Formula & Space group & Case & Theory & Remark & Result \\
\hline
(0 0 1)-oriented beta-potassium tetrahydridoborate surface & - & 9.8 Å film & LDA & - & electron affinity χ 1.31 eV \\
Pd6Ge2As & P31m & Pb substituting for Ge, 1 in 12 & PBEsol & - & substitutional energy 1.14 eV \\
Sn₂Rh₂Sr & I4/mmm & - & PBEsol & - & volume 22.1 Å^3/atom \\
Sc₂Te₃ (scandium sesquitelluride) & R3̄ & (112̄0) surface plane, 7.0 Å film & HSE06 & - & calculated energy band gap 1.77 eV \\
ZrTi2Nb3Ni9 & P1 & - & r2SCAN & - & formation energy per atom -0.20 eV atom⁻¹ \\
Ni₃PdCo₂Fe₆ & P2/m & - & MGGAC & - & D(E) averaged from about 0.4 eV below to about 0.4 eV above E_F 0.721 states/eV per atom; DOS spin polarization near E_F -63.05 %; largest local magnetic moment (spin contribution) 2.979 Bohr magnetons \\
ZrIrAs & P31m & neutral As vacancy (next to 3 Ir and 6 Zr), 27-atom cell, from the pure elements & r2SCAN+rVV10 & doubtful: it includes the strain energy of another functional's geometry & defect formation enthalpy ΔH_f 2.60 eV \\
CoIr₃ & P6̄m2 & substitutional Pd impurity at the Ir site (Pd_Ir) (next to 12 Ir), 1 in 27 & PBEsol & - & D(E) averaged from about 0.4 eV below to about 0.4 eV above E_F 1.161 states/eV per atom; DOS spin polarization near E_F 2.16 %; net μ_spin per cell 17.12 Bohr magnetons; largest local magnetic moment (spin contribution) 1.683 Bohr magnetons \\
Rh₅Ta₄ & - & (100) surface slab, about 8 Å thick ({110} on the underlying cubic axes), with Ru for the outermost Rh & HSE06 & - & D(E) averaged from about 0.2 eV below to about 0.2 eV above E_F 0.563 states/eV per atom \\
ZnAg₂SiO₄ & Pc & substitutional Au impurity at the Zn site (Au_Zn), 1 in 4 & r2SCAN+rVV10 & - & net μ_spin per cell 0.996 Bohr magnetons; largest local magnetic moment (spin contribution) 0.244 Bohr magnetons \\
Sr2PdIn2Sn4 & I4/mmm & Ba substituting for Sr, 1 in 8 & PET-OMat-S (machine-learned potential) & - & substitutional energy -0.15 eV \\
(0 1 0)-oriented CuGeNO surface & Pmc2₁ & 13.5 Å film & HSE06 & - & mean nearest-neighbour distance 1.824 Å; z_max − z_min of the slab's atomic positions 10.37 Å; minimum interatomic distance 1.757 Å \\